Calculations on the reaction Ni(CH3)* + Cl* → Ni vacancy + NiCl(CH3)(g) at a top Ni atom (originally bonded to 5 Cl) on (10-14) facet of NiCl2 (A = 1.44 nm² per surface cell) with HSE06-D3(BJ)//r²SCAN+rVV10 (remark: not checked against measurements; another spin state is close in energy) yield a ΔE_des of the etch product of 2.56 eV.
With HSE06-D3(BJ)//r²SCAN+rVV10, we obtain for the reaction Al(CH3)* + 2 F* → AlF2(CH3)(g) at the added Al atom (originally bonded to 5 F) on α-AlF3(01-12) with one extra AlF3 formula unit (A = 1.92 nm² per surface cell) (remark: not checked against measurements) a ΔE_des of the etch product of 3.11 eV.
Calculations on the reaction Ga(NH3)* + 3 F* → Ga vacancy + GaF3(NH3)(g) at a top Ga atom (originally bonded to 5 F) on GaF3(01-12) surface at its five-coordinated site (A = 2.01 nm² per surface cell) with RPBE//r²SCAN+rVV10 (remark: not checked against measurements) yield a ΔE_des of the etch product of 2.64 eV.
With r²SCAN+rVV10, we obtain for the reaction Zn(hfac)2* → Zn(hfac)2(g) at the added Zn atom (originally bonded to 5 F) on ZnF2 (110) with one ZnF2 unit added (A = 1.65 nm² per surface cell) (remark: not checked against measurements; a structure isn't fully relaxed) a ΔE_des of the etch product of 2.77 eV.
Calculations on the reaction La(OiPr)* + 2 F* → La vacancy + LaF2(OiPr)(g) at a top La atom (originally bonded to 9 F) on (0001) facet of LaF3 (A = 1.33 nm² per surface cell) with HSE06-D3(BJ)//r²SCAN+rVV10 (remark: not checked against measurements) yield a ΔE_des of the etch product of 6.19 eV.
With rev-vdW-DF2//r²SCAN+rVV10, we obtain for the reaction ZrH2* + 2 F* → Zr vacancy + ZrH2F2(g) at a top Zr atom (originally bonded to already come out onto the surface, 6.4 Å from its site, and has 6 F) on fluorinated monoclinic ZrO2(-111) surface at a F coverage of 18.0 nm⁻² (surface: rebuilt, cell area: 1.33 nm²) (remark: not checked against measurements; includes a rearrangement of the surface; the surface has many rebuilt forms, and lower ones may exist; the surface is metastable, as it has a lower form) a ΔE_des of the etch product of 2.53 eV.
With rev-vdW-DF2//r²SCAN+rVV10, we obtain for the reaction HfH3* + F* → Hf vacancy + HfH3F(g) at a top Hf atom (originally bonded to 6 F) on amorphous HfF4 (1.39 nm² cell) (remark: not checked against measurements; includes a rearrangement of the surface; one site of one small amorphous model) a ΔE_des of the etch product of 3.28 eV.
With r²SCAN+rVV10, we obtain for the reaction Hf(hfac)4* → Hf(hfac)4(g) at the added Hf atom (originally bonded to 6 F) on HfF4 (100) with one HfF4 unit added (A = 1.52 nm² per surface cell) (remark: not checked against measurements; crowded by its periodic images) a ΔE_des of the etch product of 2.19 eV.
Calculations on the reaction Ru(CO)4* → Ru(CO)4(g) at the added Ru atom (originally bonded to 3 Ru) on adatom on Ru(0001) (A = 1.57 nm² per surface cell) with r²SCAN+rVV10 (remark: not checked against measurements; a state may be metastable; its electronic state is in doubt) yield a ΔE_des of the etch product of 4.05 eV.
Calculations on the reaction Cu(CH3CN)* + 2 Cl* → Cu vacancy + CuCl2(CH3CN)(g) at a top Cu atom (originally bonded to 4 Cl) on (001) facet of CuCl2 (A = 1.67 nm² per surface cell) with rev-vdW-DF2//r²SCAN+rVV10 (remark: not checked against measurements; a lower magnetic state may exist; a state may be metastable; another spin state is close in energy; includes a change of distant moments; its electronic state is in doubt) yield a ΔE_des of the etch product of 2.36 eV.
With HSE06-D3(BJ)//r²SCAN+rVV10, we obtain for the reaction ZnCl2(DME)* + 2 H* (on O) → Zn vacancy holding 2 H + ZnCl2(DME)(g) (DME = 1,2-dimethoxyethane) at a top Zn atom (originally bonded to 3 O) on bare wurtzite ZnO(10-10) (1.34 nm² cell) (remark: not checked against measurements; a state may be metastable) a ΔE_des of the etch product of 3.29 eV.
Calculations on the reaction Hf(CH3)2* + 2 Cl* → Hf vacancy + HfCl2(CH3)2(g) at a top Hf atom (originally bonded to 4 O and 3 Cl) on chlorinated m-HfO2(-111) with 9.2 Cl/nm² (A = 1.31 nm² per surface cell) with r²SCAN+rVV10 (remark: not checked against measurements; includes the strain of a crowded layer; may include a rearrangement of the surface) yield a ΔE_des of the etch product of 1.71 eV.
Calculations on the reaction Al(PMe3)2* + 3 F* → Al vacancy + AlF3(PMe3)2(g) at a top Al atom (originally bonded to 2 O and 2 F) on non-crystalline Al2O3 with 7.2 F atoms per square nanometre (A = 1.11 nm² per surface cell) with ωB97M-V//r²SCAN+rVV10 (remark: not checked against measurements; a state may be metastable; crowded by its periodic images; one patch of a glass that a learned potential made; the surface is metastable, as it has a lower form) yield a ΔE_des of the etch product of 2.89 eV.
Calculations on the reaction LiBr* → Li vacancy + LiBr(g) at a top Li atom (originally bonded to 5 F) on LiF(100) (1.18 nm² cell) with RPBE//r²SCAN+rVV10 (remark: not checked against measurements) yield a ΔE_des of the etch product of 2.34 eV.
Calculations on the reaction Al(NMe2)3* → Al vacancy + Al(NMe2)3(g) at a top Al atom (originally bonded to 4 F and 2 O) on amorphous-phase AlOF (surface: rebuilt, cell area: 1.39 nm²) with rev-vdW-DF2//r²SCAN+rVV10 (remark: not checked against measurements; a state may be metastable; one site of one small amorphous model) yield a ΔE_des of the etch product of 3.11 eV.
With HSE06-D3(BJ)//r²SCAN+rVV10, we obtain for the reaction InH3* → In vacancy + InH3(g) at a top In atom (originally bonded to 6 F) on (01-12) facet of InF3 (A = 1.17 nm² per surface cell) (remark: not checked against measurements; a state may be metastable) a ΔE_des of the etch product of 3.00 eV.